DFT results

## hexagonal trithallium phosphate [P63]
r2SCAN+rVV10 results
mass density: 7.91 g/cm3
energy relative to competing phases: -184 meV atom⁻¹
cohesion energy: 4.45 eV atom⁻¹

## tetragonal Nb2Te [P4/mmm]
r2SCAN+D4 results
mass density: 7.91 g/cm3
density of states at the Fermi level: 0.788 per eV per atom

## orthorhombic Zn2Ge2AsP3 [Fmm2]
r2SCAN+D4 results
mass density: 4.55 g/cm3
energy relative to competing phases: 31 meV atom⁻¹

## tetragonal tetralithium silicate [P42/m]
r²SCAN results
mass density: 2.26 g/cm3
energy relative to competing phases: 18 meV atom⁻¹
cohesion energy: 5.01 eV atom⁻¹
measured: Li4SiO4 (P21/m): density 2.39 g/cm³ (298 K)

## CuScCl4 [I41/a]
r2SCAN+D4 results
mass density: 3.43 g/cm3
energy relative to competing phases: 123 meV atom⁻¹

## CuFe2InSe4 [I-42m]
r²SCAN results
mass density: 5.36 g/cm3
energy relative to competing phases: 55 meV atom⁻¹
cohesion energy: 3.65 eV atom⁻¹

## cubic NaAg2 [Fd-3m]
r²SCAN results
mass density: 6.40 g/cm3
density of states at the Fermi level: 0.29 per eV per atom

## CrB-type strontium monogermanide
r²SCAN results
mass density: 4.62 g/cm3
energy relative to competing phases: -48 meV atom⁻¹
cohesion energy: 3.56 eV atom⁻¹
density of states at the Fermi level: 0.26 per eV per atom

## hexagonal Tc2BH [P63/mmc]
r²SCAN results
mass density: 9.39 g/cm3
cohesion energy: 5.51 eV atom⁻¹
density of states at the Fermi level: 0.26 per eV per atom

## tetragonal germanium disulphide [P42/nmc]
r2SCAN+D4 results
mass density: 3.39 g/cm3
energy relative to competing phases: 29 meV atom⁻¹
measured: GeS2 (phase not stated): density 2.94 g/cm³ (287 K)

## MgRh3B4 [P63/m]
r²SCAN results
mass density: 7.56 g/cm3
energy relative to competing phases: 47 meV atom⁻¹
cohesion energy: 5.73 eV atom⁻¹
density of states at the Fermi level: 0.37 per eV per atom

## monoclinic sodium tetratitanate [C2/m]
r²SCAN results
mass density: 3.63 g/cm3
energy relative to competing phases: 14 meV atom⁻¹
cohesion energy: 6.17 eV atom⁻¹